Computed values

[r2SCAN, intrinsic part, bands filled at 300 K] Th3IrTe2 (space group C2/m): spin Hall conductivity in r2SCAN with the spin along its own flow = 202 ħ/e S/cm, spin Hall conductivity in r2SCAN = -299 ħ/e S/cm
[r2SCAN+rVV10] La3Ni4 (space group Cmcm): density = 7.85 g/cm³, energy above competing phases = 3 meV/atom, cohesive energy = 4.88 eV/atom, states at Fermi level = 0.71 per eV per atom
[PBEsol] half-Heusler MgPtSb: density = 9.16 g/cm³, energy above competing phases = -90 meV/atom, states at Fermi level = 0.42 per eV per atom
[r²SCAN] HfMn3 (space group P3m1): shear modulus = 83 GPa, Young's modulus = 187 GPa